DFT results

NaKGeO<sub>3</sub> in Pna2<sub>1</sub>, orthorhombic by r²SCAN => mean K on-site force constant 39 N/m, mean Na on-site force constant 63 N/m, mean Ge on-site force constant 585 N/m, mean O on-site force constant 230 N/m
Fe3SnGe in R-3m by r²SCAN => mean Fe on-site force constant 131 N/m, mean Sn on-site force constant 142 N/m, mean Ge on-site force constant 129 N/m
Pb<sub>2</sub>OF<sub>2</sub> in P4<sub>2</sub>/nmc, tetragonal by r²SCAN => mean Pb on-site force constant 128 N/m, mean O on-site force constant 134 N/m, mean F on-site force constant 41 N/m
KLiMnO2 in C2/m by r2SCAN+U => mean K on-site force constant 44 N/m, mean Li on-site force constant 92 N/m, mean Mn on-site force constant 178 N/m, mean O on-site force constant 134 N/m